First-principles data

1. AgFe3(CO3)4 [R32, No. 155]: r2SCAN+U mean Bader charge (Ag) 0.77 e, mean Bader charge (Fe) 1.75 e, mean Bader charge (C) 2.39 e, mean Bader charge (O) -1.30 e
2. CrMnP2 [P21/m, No. 11]: r²SCAN largest spin moment within a sphere 3.20 μB
3. NbNiGe2 [P4/nmm, No. 129]: r²SCAN electrons per atom (filled shells, Ge 4p) 2.8, band centre from the Fermi level (filled shells, Ge 4p) -3.95 eV
4. Ag5Zn2Ga5 [C2/m, No. 12]: r²SCAN electrons per atom (filled shells, Ga 4p) 2.4, band centre from the Fermi level (filled shells, Ga 4p) -3.55 eV
5. perovskite potassium magnesium fluoride: r2SCAN + spin-orbit coupling valence split off energy 0.032 eV, valence spin splitting 0.00 meV, valence spin splitting coefficient α 0.00 eV Å, conduction spin splitting 0.00 meV, conduction spin splitting coefficient α 0.00 eV Å
6. PdAg5Au4 [P4/mmm, No. 123]: r²SCAN interband ε2 (3 eV) 6.8, interband ε2 (5 eV) 4.4
7. La3NiInS7 [P63, No. 173]: r²SCAN mean field temperature 53 K, Curie Weiss temperature -53 K, magnon bandwidth 14 meV, fastest magnon speed 6.7 km/s
8. Rb2PmPuTe4 [P2/m]: r2SCAN+rVV10 shifted to the HSE06 gap refractive index at 589 nm (perpendicular to the ab plane) 2.43, refractive index at 589 nm (along b) 2.76, refractive index at 589 nm (along a) 2.80
9. Ba5Nb2O9(O2) [C2/c, No. 15]: r²SCAN bulk over shear modulus 2.15, longitudinal sound speed 4.75 km/s, transverse sound speed 2.54 km/s, mean sound speed 2.84 km/s, Debye temperature 334 K, minimum lattice thermal conductivity 0.85 W/(m K)
10. EuI2F [P63/mmc, No. 194]: r2SCAN+rVV10 magnetisation 0.60 T, spin polarisation at Fermi level 77 %
11. MgHf3Ir4 [R-3m]: r²SCAN unscreened plasma energy of free electrons 4.98 eV, least unscreened plasma energy over polarisations 4.78 eV, lowest plasmon 16.47 eV, sunlight absorbed by an opaque piece 47 %, daylight through a 10 nm film 37 %, width of hyperbolic range 0.00 eV
12. C12H11NO3 [P-1, No. 2]: r2SCAN+rVV10 shear modulus 5.8 GPa, Young's modulus 15.0 GPa, Poisson ratio 0.30, density 1.50 g/cm³, hydrostatic bulk modulus 11.5 GPa, universal anisotropy index 3.0